First-principles data

With DFT-r2SCAN, we obtain for tetragonal EuH₂SiO₄ in I4̄2d, tetragonal a mean Bader basin volume (Eu) of 18.3 Å³, a mean Bader basin volume (H) of 1.1 Å³, a mean Bader basin volume (Si) of 2.8 Å³ and a mean Bader basin volume (O) of 15.3 Å³.